Simulation summary

formula & symmetry & system & method & ηPV (638 nm laser illumination) [%] & open-circuit voltage under 638 nm laser illumination [V] & short-circuit responsivity under a 638 nm laser [mA/W] & fill factor under 638 nm laser illumination [%] \\
\hline
Mg2ZnP2 & Ibca, orthorhombic & light: 638, lifetime: 1, gap: HSE06, bands: semilocal & a photovoltaic cell's simulation (drift-diffusion, with HSE06's gap and AMSET on r²SCAN's bands) & 2.4 & 1.24 & 36 & 54 \\